DFT results

* cubic cadmium indium sulfide: HSE06 E_f -0.7 eV/atom
* lithium hexafluoroarsenate in R-3: r2SCAN0 E_f -2.7 eV/atom
* rubidium metatitanate in Cmcm, nonmagnetic calculation: r2SCAN E_f -2.6 eV/atom
* AlPd6Sc in Fm-3m: r2SCAN E_f -0.7 eV/atom
* LiSi2BO6 in I-42d: PBE E_f -2.6 eV/atom
* Mn2WBr7 in C2/m: r2SCAN+U+rVV10 E_f -0.9 eV/atom
* V2NaO4 in Pmmn: r2SCAN+U E_f -2.4 eV/atom
* PtBa2Te in R-3m: r2SCAN+rVV10 E_f -1.4 eV/atom